Calculated properties

compound	symmetry	case	theory	remark	result
AgMgEr(0001) surface	P-62m, No. 189	-	r²SCAN	-	surface energy 1.10 J/m²
TaW4C5	P63/mmc	dilute O solute	r²SCAN	-	heat of solution of O on C's site -1.78 eV; heat of solution of O on C's site at saturation 2.13 eV; change of volume by one atom of O on C's site 0.2 Å³
BeAl2Si34C36	Cm	-	r²SCAN	-	density 3.20 g/cm³; energy above competing phases 27 meV/atom; cohesive energy 6.35 eV/atom
ZnAlPSe	R3m	-	HSE06	-	theoretical band gap 2.89 eV
Zr4CuAl7	R-3m	(11-26) surface	r²SCAN	-	surface energy 1.90 J/m²
ZrFeSb	F-43m	-	r²SCAN	-	net moment 0.33 μB per atom
Ir2CaO4	Fd-3m, No. 227	-	r²SCAN	-	volume 12.9 Å³ per atom
MoW2Ge	P4/nmm, No. 129	-	r²SCAN	with spin-orbit coupling	energy above competing phases 41 meV/atom